First-principles data

Calculations on the reaction O-H* + O-Hf(C5H5)(NMe2)2* → (O)2Hf(C5H5)(NMe2)* + HNMe2 (later ligand exchange; following O-H* + HfCp(NMe2)3 → O-Hf(C5H5)(NMe2)2* + HNMe2; the grafted Hf is bonded to two O and one OH of the surface) on hydroxylated m-ZrO2(001), OH_br density = 7.5 nm⁻² (br = bridging) (in-plane supercell area 1.07 nm²) with r2SCAN+rVV10 yield a Bader charge of the reacting O atom at the transition state of -1.29 e, a Bader charge of the reacting H atom at the transition state of 0.57 e, a Bader charge of the reacting Hf atom at the transition state of 2.54 e and a Bader charge of the reacting N atom at the transition state of -1.19 e.
With PBE0-D3(BJ), we obtain for the gas-phase reaction AsH2(NCO) → AsH + HNCO (remark: not checked against measurements; the products need a change of spin) an activation enthalpy at 298 K (one step) of 205.0 kJ/mol and an activation entropy at 298 K and 1 bar (one step) of 1 J/(mol K).
Calculations on an O atom (bonded to 4 Zn; 3.27 Å from the defect) at interstitial H (charge -1; as a hydroxyl; nearest metals Zn at 2.2 Å, Zn at 2.3 Å, In at 2.5 Å, Zn at 2.7 Å and Zn at 2.9 Å) in amorphous 1:1:4 indium-gallium-zinc oxide with HSE06 on r2SCAN geometries (remark: such values missed their lab check; a learned potential made the glass; metals trap two of the electrons, and in HSE06 such forms are almost never as stable as charge +1; includes a lasting rearrangement of the glass) yield a quadrupole coupling C_Q of ¹⁷O of -1.42 MHz.
Calculations on S-decorated Σ11 (113)[1-10] STGB of FCC Cu (taking the place of copper atoms, 4.72 solute atoms per square nanometre) with PBEsol + Landauer transport (remark: the same calculation in r2SCAN missed its lab check on pure metals' clean boundaries; may not be converged) yield a specific resistance added to the clean boundary's of 0.624 fΩ m², a specific resistance of 0.689 fΩ m², a mean electron reflection probability of 43.9 % and a Landauer conductance per area of 0.6377 ×10¹⁵ S/m².
Calculations on a Zn atom (bonded to 4 O; 3.39 Å from the defect) at interstitial H (charge -1; as H on metal; nearest metals Zn at 1.9 Å, In at 2.0 Å, In at 2.2 Å, Zn at 3.2 Å and Ga at 3.3 Å) in amorphous In-Ga-Zn oxide (In:Ga:Zn = 5:1:6) with r2SCAN (remark: not checked against measurements; a learned potential made the glass; usually not the lowest form at this charge; without the cell's charged background, about 0.2 eV higher per unit of positive charge; with the core hole its sign may differ) yield an initial-state Zn 1s binding-energy shift (relative to its element's mean in the defect-free film) of 0.17 eV and an initial-state Zn 1s binding-energy shift (relative to the same atom without the defect) of -0.02 eV.
With r2SCAN, we obtain for H interstitial in amorphous Sn-Zn-O (Sn:Zn = 1:2) (-1 charge, hydroxyl H on an O linked to Sn at 2.10, 2.11 Å, next O at 2.05 Å from H) (remark: a learned potential made the glass; this method's wavenumbers just missed their lab check) a harmonic O-H stretch wavenumber of 3503 cm-1, a O-H bond length of 0.977 Å and a Bader charge of H of 0.60 e.
Calculations on a C atom (in a molecule with no bond to the surface; bonded to 3 H and C) of intact adsorbed acetic acid on NH2/NH-terminated β-Si3N4(0001) with 6.0 NH2 nm⁻² and 6.0 NH nm⁻² (coverage = 0.67/nm2) with r2SCAN on r2SCAN+rVV10 geometries yield a Bader charge of C (ground state) of 0.01 e, a Bader charge of C (with the core hole, counting its charge) of -1.10 e and an adsorbate's gain of Bader electrons with the core hole (which overstates the charge transfer) of 0.07.
With r2SCAN + transition-state theory with r2SCAN vibrations, we obtain for Ni-Al divacancy in Ni5Al3 in Cmmm (with the a axis shorter than b) (remark: this method missed its lab check on diffusion in compounds; a lower path may exist) a log10 of the defect's own diffusion coefficient in cm²/s at 300 °C (along b) of -14.0.